We ran r2SCAN meta-GGA on a Zn atom (bonded to 4 O; 3.54 Å from the defect) at interstitial H (charge -1; as a hydroxyl; nearest metals Zn at 2.3 Å, Zn at 2.4 Å, Zn at 2.6 Å, Zn at 2.7 Å and Ga at 3.0 Å) in amorphous Ga-Zn oxide (Ga:Zn = 1:2) (remark: not checked against measurements; a learned potential made the glass; metals trap two of the electrons, and in HSE06 such forms are almost never as stable as charge +1; includes a lasting rearrangement of the glass; without the cell's charged background, about 0.2 eV higher per unit of positive charge; with the core hole its sign may differ) and found that its Zn 1s BE shift (initial state only) vs. mean Zn BE of the defect-free film is -0.18 eV and its initial-state ΔBE(Zn 1s) vs. the same atom without the defect is -0.05 eV.